First-principles data

DFT (LDA) predicts that V_Ge^0 (site 1 of 2) in Y6Ge3Se2Te [No. 12] (36-atom cell, from the pure elements) (remark: doubtful: it includes the strain energy of another functional's geometry) has a formation energy of 2.46 eV.
DFT-r2SCAN predicts that V_Yb^0 in YbRu2P2 [No. 139] (25-atom cell, from the pure elements) (remark: doubtful) has a formation energy of 3.41 eV.
DFT-HSE06 gives V_As^0 (site 1 of 3) in GaAl5PAs5 [No. 146] (24-atom cell, from the pure elements) (remark: doubtful: it includes the strain energy of another functional's geometry) a formation energy of 4.64 eV.
DFT-r2SCAN predicts that Hf_Co^0 (10-fold site) in HfCoSn [No. 190] (36-atom cell, from the pure elements) has a formation energy of 3.17 eV.